Computed values

| compound | space group | case | functional | result |
|---|---|---|---|---|
| Zn4Al | R-3m | - | r2SCAN | bulk modulus 88 GPa |
| BaCaBi | I4/mmm | - | r2SCAN+rVV10 | bulk modulus 30 GPa |
| Zr6Nb2O17 | C2 | - | r2SCANh | computed minimum direct band gap 4.37 eV; computed energy gap including spin-orbit interaction 4.27 eV; density 6.23 g/cc; ΔE vs. competing phases 20 meV per atom |
| AgCdInSe3 | I-42d | (110) surface plane | r2SCAN+rVV10 | ionization potential (IP) 5.87 eV |